DFT results

DFT (PBEsol) predicts that orthorhombic Ga₂SiO₅ [Pnnm, #58] has a mean clamped-ion dielectric constant of 3.288 and a directionally averaged long-wavelength refractive index of 1.813.